compound & symmetry & case & functional & remark & result \\
\hline
unpassivated Cu$_2$O(111) surface & - & reaction Cu* + HCl(g) + NH3(g) → Cu vacancy holding 1 H + CuCl(NH3)(g) at a top Cu atom (originally bonded to 1 O), 1.24 nm² cell & RPBE//r2SCAN+rVV10 & not checked against measurements; its electronic state is in doubt & energy of the overall reaction per atom removed -0.91 eV \\
a-InGaO (In:Ga = 1:2) & - & O atom (neighbours Ga at 1.87 Å (which has 4 O), In at 2.06 Å (7 O), In at 2.18 Å (6 O); 3.84 Å from the defect) at an O vacancy (charge 0; the missing O was bonded to 1 In and 2 Ga; nearest metals Ga at 1.5 Å, In at 1.5 Å, Ga at 2.5 Å, Ga at 3.3 Å and In at 3.4 Å) & r2SCAN & such values missed their lab check; a learned potential made the glass & C_Q(¹⁷O) 3.18 MHz; quadrupolar asymmetry parameter η$_Q$ 0.60 \\
CH$_3$CH(CH$_3$)OH on the (0001) surface of ruthenium precovered with 5.9 CH$_3$ species per nm² & - & 1.02 nm² cell & RPBE//rev-vdW-DF2 & the same calculation in rev-vdW-DF2 missed its lab check on clean surfaces & adsorption energy (negative values indicate binding) 0.37 eV; shift in adsorption energy vs. the clean surface (positive if weaker) 0.39 eV \\
A-La$_2$O$_3$ & - & substitutional carbon impurity at the oxygen site (C$_{O}$), net spin 2 μB at charge 0 and 1 μB at charge -1 & r2SCAN & such barriers missed their lab check, and real ones can be far lower & electron capture barrier E$_b$ (classical, CCD, initial charge state q = 0) 0.53 eV; activation barrier for capture of an electron at charge 0, Marcus model 0.54 eV \\
GaN(10-10), with one NH2 on each top Ga and one H on each top N & - & F atom (no bond to the surface; accepting 3 H bonds from N) of reacted HF (split into F (with no bond to the surface) and H (on N)), coverage 1.01 per nm² & PBEsol ΔSCF on r2SCAN+rVV10 geometries & its lab check passed, but had no case like this; other products may be lower & binding energy E$_b$ of the fluorine 1s level with respect to the vacuum level of the surface without adsorbates (calibrated to one measured line) 686.90 eV \\
TiO2 & I41/amd & (101) surface, anatase structure, 17.6 Å slab, relaxed in the 1×1 cell, cut between atomic planes 1.18 Å apart, with O outermost on both sides, for the O atom 0.64 Å below the outermost atom & r2SCAN & may depend on the slab's thickness & out-of-plane displacement Δz from the bulk site (positive outward) 0.21 Å; lateral displacement relative to the bulk-terminated position 0.14 Å; QTAIM atomic charge -1.22 e; nearest O–Ti separation 1.971 Å \\
MgO & Fm-3m & substitutional chromium impurity at the magnesium site (Cr$_{Mg}$), net spin 2 μB at charge +2 and 3 μB at charge +1 & r2SCAN & from an extrapolated curve; such barriers missed their lab check, and real ones can be far lower & E$_b$,p (classical, CC diagram, q = +1 before capture) 0.18 eV; Marcus barrier height for hole trapping at the defect with charge +1 0.19 eV \\
Co & P6$_3$/mmc & in tension along [10-10], other stresses relaxed & PBEsol & past the first instability in PBEsol & stiffness of the softest long-wavelength acoustic mode at a tensile strain of 12.5% -29.0 GPa; stiffness of the softest long-wavelength acoustic mode at a tensile strain of 15% -54.5 GPa; stiffness of the softest long-wavelength acoustic mode at a tensile strain of 17.5% -65.4 GPa \\
diamond-cubic Ge & - & fluorine-bismuth pair (F$_{i}$–Bi$_{Ge}$), at the measured lattice, charge 0, C3v symmetry & RPBE & the cell may be too small; may depend on the cell's size and k-points & bond length r(F–Ge) in the defect centre 2.014 Å \\
an O vacancy in amorphous SnO2 & - & Fermi level at the conduction band minimum, against ½O2 & HSE06 & a learned potential made the glass; not checked against measurements; some of its traps are shallow in r2SCAN, and may ionise in a larger cell; at some sites another trap is over 1 eV lower & root-mean-square deviation of the formation energy from its site average, charge 0 0.98 eV \\
SiH$_3$(NiPr$_2$)(ads) on freestanding ML-WS$_2$ & - & coverage 0.72 per nm², intact & r2SCAN+rVV10 & - & slab deformation energy 0.00 eV; molecular deformation energy on adsorption 0.01 eV; interaction energy of the deformed adsorbate and surface -0.54 eV; dispersion component of the adsorption energy from the nonlocal correlation functional -0.42 eV \\
a shorted capacitor of wurtzite Al0.67Sc0.33N (0001) between Mo(110) electrodes & - & 8 cation planes thick, ordered alloy with zigzag chains of the rarer cation, at -2% biaxial strain, bcc Mo strained to fit the film, abrupt single-domain model, at the interface that the polarization points toward & r2SCAN+rVV10 & not checked against measurements; the electrode is strained by up to 6.3% & 2D density of N(film)···Mo(electrode) close contacts 1.3 per nm²; minimum N(film)–Mo(electrode) interatomic distance d$_{min}$ 2.54 Å; interatomic distance averaged over N(film)···Mo(electrode) contacts 2.54 Å; 2D density of Al(film)···Mo(electrode) close contacts 17.6 per nm²; minimum Al(film)–Mo(electrode) interatomic distance d$_{min}$ 2.75 Å; interatomic distance averaged over Al(film)···Mo(electrode) contacts 2.98 Å \\